transition-state theory on optB88-vdW//r²SCAN+rVV10 (no better than guessing on published processes) gives the initial uptake of trimethylaluminium after the inhibitor bis(dimethylamino)dimethylsilane (100 Pa; a layer with a one-molecule gap in each cell wherever it stays) on clean W(110) compared with amorphous SiO<sub>2</sub> with an OH density of 4.1 nm⁻² (precursor pressure at the surface 10 Pa) (remark: r2SCAN+rVV10 missed its lab check on sticking probabilities; first steps on ideal surfaces, not a film's selectivity; one patch of a glass that a learned potential made; the slab has a lower form; this approach missed its lab check on selectivity; uptake on SiO2 may be too high; uptake on W(110) may be too high) a log10 uptake rate on W(110) minus log10 uptake rate on SiO<sub>2</sub> at 150 °C of 0.1 and a log10 uptake rate on W(110) minus log10 uptake rate on SiO<sub>2</sub> at 250 °C of 0.4.